Computed values

Zr2NiAs2 in P63/mmc (at the r2SCAN equilibrium geometry) was studied in LAK + Boltzmann transport with a constant mean free path (remark: the same calculation in r2SCAN missed its lab check), where its ordinary weak-field Hall coefficient at 295 K (negative if electron-like) (field along a) equals -25.8 ×10⁻¹⁰ m³/C, its ordinary weak-field Hall coefficient at 295 K (negative if electron-like) (field along c) equals -27.7 ×10⁻¹⁰ m³/C and its ordinary weak-field Hall coefficient at 295 K (negative if electron-like) (averaged over directions) equals -26.5 ×10⁻¹⁰ m³/C. Within r2SCAN+SOC + Boltzmann transport with a constant relaxation time, Li2Rh3B2 in Pbam (relaxed using the r2SCAN functional, c the shortest axis and b the longest) (remark: the same calculation in r2SCAN missed its lab check on Hall coefficients for a constant mean free path; the mean Hall coefficient's sign depends on the scattering that is assumed) is found to have an ordinary weak-field Hall coefficient at 295 K (negative if electron-like) (field along a) of 5.63 ×10⁻¹⁰ m³/C, an ordinary weak-field Hall coefficient at 295 K (negative if electron-like) (field along b) of 3.82 ×10⁻¹⁰ m³/C, an ordinary weak-field Hall coefficient at 295 K (negative if electron-like) (field along c) of -10.6 ×10⁻¹⁰ m³/C and an ordinary weak-field Hall coefficient at 295 K (negative if electron-like) (averaged over directions) of -0.370 ×10⁻¹⁰ m³/C. LaPd2Si2 in I4/mmm (r2SCAN structure) was studied in LAK + Boltzmann transport with a constant relaxation time (remark: the same calculation in r2SCAN missed its lab check on Hall coefficients for a constant mean free path), where its ordinary weak-field Hall coefficient at 295 K (negative if electron-like) (field along a) equals 1.30 ×10⁻¹⁰ m³/C, its ordinary weak-field Hall coefficient at 295 K (negative if electron-like) (field along c) equals -2.04 ×10⁻¹⁰ m³/C and its ordinary weak-field Hall coefficient at 295 K (negative if electron-like) (averaged over directions) equals 0.186 ×10⁻¹⁰ m³/C. Mg2Ir5B2As in P4/mbm (at the r2SCAN equilibrium geometry) was studied in HSE06 + Boltzmann transport with a constant mean free path (remark: the same calculation in r2SCAN missed its lab check; may not be converged; so anisotropic that a polycrystal's value can lie far from the mean), where its ordinary weak-field Hall coefficient at 295 K (negative if electron-like) (field along a) equals 2.35 ×10⁻¹⁰ m³/C, its ordinary weak-field Hall coefficient at 295 K (negative if electron-like) (field along c) equals -4.07 ×10⁻¹⁰ m³/C and its ordinary weak-field Hall coefficient at 295 K (negative if electron-like) (averaged over directions) equals 0.210 ×10⁻¹⁰ m³/C. Nb3Te in Pm-3n (r2SCAN structure) was studied in PBEsol + Boltzmann transport with a constant relaxation time (remark: the same calculation in r2SCAN missed its lab check on Hall coefficients for a constant mean free path), where its ordinary weak-field Hall coefficient at 295 K (negative if electron-like) equals -3.43 ×10⁻¹⁰ m³/C. LaPd2Ga2 in P4/nmm (r2SCAN structure) was studied in LAK + Boltzmann transport with a constant relaxation time (remark: the same calculation in r2SCAN missed its lab check on Hall coefficients for a constant mean free path; a lower, magnetic state may exist; the mean Hall coefficient's sign depends on the scattering that is assumed; so anisotropic that a polycrystal's value can lie far from the mean), where its ordinary weak-field Hall coefficient at 295 K (negative if electron-like) (field along a) equals 0.497 ×10⁻¹⁰ m³/C, its ordinary weak-field Hall coefficient at 295 K (negative if electron-like) (field along c) equals 1.11 ×10⁻¹⁰ m³/C and its ordinary weak-field Hall coefficient at 295 K (negative if electron-like) (averaged over directions) equals 0.703 ×10⁻¹⁰ m³/C. β1-Cu3Al in Fm-3m (r2SCAN structure) was studied in PBEsol + Boltzmann transport with a constant mean free path (remark: the same calculation in r2SCAN missed its lab check; the lattice has imaginary phonons at 295 K in one or more functionals), where its ordinary weak-field Hall coefficient at 295 K (negative if electron-like) equals 0.477 ×10⁻¹⁰ m³/C. Within PBEsol + Boltzmann transport with a constant mean free path, NiPd2Te2 in Ibam (relaxed using the r2SCAN functional, c the shortest axis and b the longest) (remark: the same calculation in r2SCAN missed its lab check; the mean Hall coefficient's sign depends on the scattering that is assumed) is found to have an ordinary weak-field Hall coefficient at 295 K (negative if electron-like) (field along a) of 3.40 ×10⁻¹⁰ m³/C, an ordinary weak-field Hall coefficient at 295 K (negative if electron-like) (field along b) of -2.96 ×10⁻¹⁰ m³/C, an ordinary weak-field Hall coefficient at 295 K (negative if electron-like) (field along c) of -2.17 ×10⁻¹⁰ m³/C and an ordinary weak-field Hall coefficient at 295 K (negative if electron-like) (averaged over directions) of -0.577 ×10⁻¹⁰ m³/C. ZrBe2 in P6/mmm (r2SCAN structure) was studied in PBEsol + Boltzmann transport with a constant relaxation time (remark: the same calculation in r2SCAN missed its lab check on Hall coefficients for a constant mean free path; the lattice has imaginary phonons at 295 K in one or more functionals), where its ordinary weak-field Hall coefficient at 295 K (negative if electron-like) (field along a) equals 0.517 ×10⁻¹⁰ m³/C, its ordinary weak-field Hall coefficient at 295 K (negative if electron-like) (field along c) equals 3.94 ×10⁻¹⁰ m³/C and its ordinary weak-field Hall coefficient at 295 K (negative if electron-like) (averaged over directions) equals 1.66 ×10⁻¹⁰ m³/C. Mg2Ga5 in I4/mmm (at the r2SCAN equilibrium geometry) was studied in HSE06 + Boltzmann transport with a constant mean free path (remark: the same calculation in r2SCAN missed its lab check; a component's sign depends on the scattering that is assumed), where its ordinary weak-field Hall coefficient at 295 K (negative if electron-like) (field along a) equals 4.51 ×10⁻¹⁰ m³/C, its ordinary weak-field Hall coefficient at 295 K (negative if electron-like) (field along c) equals -0.368 ×10⁻¹⁰ m³/C and its ordinary weak-field Hall coefficient at 295 K (negative if electron-like) (averaged over directions) equals 2.88 ×10⁻¹⁰ m³/C. Within r2SCAN + Boltzmann transport with a constant mean free path, LaSn in Cmcm (r2SCAN structure, axes c < a < b) (remark: this method missed its lab check; so anisotropic that a polycrystal's value can lie far from the mean) is found to have an ordinary weak-field Hall coefficient at 295 K (negative if electron-like) (field along a) of 1.26 ×10⁻¹⁰ m³/C, an ordinary weak-field Hall coefficient at 295 K (negative if electron-like) (field along b) of 4.40 ×10⁻¹⁰ m³/C, an ordinary weak-field Hall coefficient at 295 K (negative if electron-like) (field along c) of 2.93 ×10⁻¹⁰ m³/C and an ordinary weak-field Hall coefficient at 295 K (negative if electron-like) (averaged over directions) of 2.86 ×10⁻¹⁰ m³/C. LiBaGe2 in Pnma (r2SCAN structure, axes b < a < c) was studied in r2SCAN+SOC + Boltzmann transport with a constant relaxation time (remark: the same calculation in r2SCAN missed its lab check on Hall coefficients for a constant mean free path; the mean Hall coefficient's sign depends on the scattering that is assumed; so anisotropic that a polycrystal's value can lie far from the mean), where its ordinary weak-field Hall coefficient at 295 K (negative if electron-like) (field along a) equals 4.09 ×10⁻¹⁰ m³/C, its ordinary weak-field Hall coefficient at 295 K (negative if electron-like) (field along b) equals 1.62 ×10⁻¹⁰ m³/C, its ordinary weak-field Hall coefficient at 295 K (negative if electron-like) (field along c) equals 3.15 ×10⁻¹⁰ m³/C and its ordinary weak-field Hall coefficient at 295 K (negative if electron-like) (averaged over directions) equals 2.95 ×10⁻¹⁰ m³/C.